Calculated properties

Compound & Symmetry & Method & Volume per atom [Å^3/atom] \\
\hline
Hg2Cd2Se3Te & P3m1, trigonal & HSE06 & 31 \\